Calculations on a surface Al atom (bonded to 6 Ni and 4 Al, and to O of the adsorbate; 0.1 Å above the adsorbate-free surface's top heavy atom; one of 2 alike) beside intact adsorbed Cr(CO)6 on clean (110) surface of NiAl (θ = 1.08 nm⁻²) with r2SCAN+rVV10 (remark: at best metastable, as a reacted form is lower) yield a smallest bond length d(Al–Ni) of 2.41 Å, a maximum Al–Ni bond length of 2.61 Å, a min. Al-Al bond distance of 2.81 Å, a longest Al–Al bond length of 3.02 Å and an aluminum–oxygen bond distance to the adsorbate of 1.97 Å.